First-principles data

formula	space group	case	functional	remark	result
ZrHf5N6	C2/m	-	DFT (LDA)	-	mean density of states in a window of roughly ±0.4 eV centred on EF 0.294 states/eV per atom
AlWN2	P63/mmc	-	WC	-	mean density of states in a window of roughly ±0.4 eV centred on EF 0.314 states/eV per atom
Si11C	Pm	(001) plane strained biaxially by +0.5%	DFT-PBE	-	mean density of states in a window of roughly ±0.4 eV centred on EF 0.065 states/eV per atom; E(ε) − E(0) 0.570 meV/atom; mean in-plane stress σ∥ (positive = tensile) 1.038 GPa
Ir2Co3Si10	R-3m	-	DFT-r2SCAN	-	mean density of states in a window of roughly ±0.4 eV centred on EF 0.303 states/eV per atom
Ir3Ge7-type Mo3Sb7	-	2 GPa	DFT-PBE	doubtful	mean density of states in a window of roughly ±0.4 eV centred on EF 0.720 states/eV per atom
Hf2Zr5N7	R-3m	-2.25% biaxial strain in the (0001) plane	DFT-PBE	-	mean density of states in a window of roughly ±0.4 eV centred on EF 0.320 states/eV per atom; E(ε) − E(0) 17.73 meV/atom; mean in-plane stress σ∥ (positive = tensile) -10.61 GPa
HfTi2V3N6	C2/m	-2% uniaxial strain along [001]	DFT-PBEsol	-	mean density of states in a window of roughly ±0.4 eV centred on EF 0.546 states/eV per atom; E(ε) − E(0) 7.122 meV/atom; stress along the uniaxial loading direction (positive for tension) -12.56 GPa
TiTa2NbO8	C2/m	-	DFT-PBEsol	-	mean density of states in a window of roughly ±0.4 eV centred on EF 0.547 states/eV per atom